First-principles data

Calculations on a Sn-on-Ga substitution in tetragonal Ga₄InRhY [P4/mmm] (substituted fraction x = 1/16) with MACE-MPA-0 (machine-learned potential) yield a ΔE_sub of 0.40 eV. Calculations on the (001) surface of Ti2Rh [I4/mmm] (19.4 Å film) with r2SCAN meta-GGA yield an average distance from each atom to its closest neighbor of 2.654 Å, a slab thickness d between the centres of the outermost atoms of 17.75 Å and a minimum nearest-neighbour distance of 2.582 Å. Calculations on a Mg-on-Mn substitution in beta-Al₉Mn₃Si (substituted fraction x = 1/6) with r2SCAN meta-GGA yield a lattice parameter along the a axis of 7.546 Å, a lattice parameter c of 7.712 Å, an avg. dopant–NN distance (12 neighbors) of 2.682 Å and a volumetric strain based on volume per atom of 2.736 %. Calculations on a W-on-Zr substitution (site 2 of 2) in rhombohedral Zr₄LaSe₈ [R-3m] (substituted fraction x = 1/16) with HSE06 hybrid DFT (remark: doubtful: it includes the strain energy of another functional's geometry) yield a ΔE_sub of 4.12 eV. With PBEsol+D3, we obtain for rhombohedral BiSb₃ [R-3m] a theoretical VBM–CBM gap of 0.00 eV. With r2SCAN meta-GGA, we obtain for monoclinic Pt₂TiCu₈ [Cm] an E_form of -0.16 eV per atom. Calculations on rhombohedral Hf₂S₃ [R-3] with mBEEF yield a density of states within about 0.4 eV of the Fermi energy of 0.367 states/eV per atom. With DFT-LDA, we obtain for a neutral interstitial H atom in rhombohedral AuBa₂P [R-3m] (28-atom simulation cell) (remark: doubtful) a net spin magnetic moment per cell of 0.001 μB and a maximum local spin moment of 0.000 μB. Calculations on a neutral O vacancy (site 8 of 9) in monoclinic NbTiO₄ [Cm] (36-atom cell, μ_i = μ_i(pure element)) with r2SCAN meta-GGA yield an energy of formation of 5.96 eV. Calculations on monoclinic PdNi₃Ge₄ [Cc] with r2SCAN meta-GGA yield an E_form of -0.28 eV per atom. With DFT (PBEsol), we obtain for neutral antisite Mg on the Ni sublattice in tetragonal NiRh₅Mg₂B₂ [P4/mbm] (40-atom simulation cell) a density of states within about 0.4 eV of the Fermi energy of 0.582 states/eV per atom, a spin polarization near the Fermi level of -13.22 %, a net spin magnetic moment per cell of 2.193 μB and a maximum local spin moment of 0.686 μB. With r2SCAN meta-GGA, we obtain for In substituting for Po in Rb2PoBr6 [Fm-3m] (1 in 4) a ΔE_sub of -0.35 eV.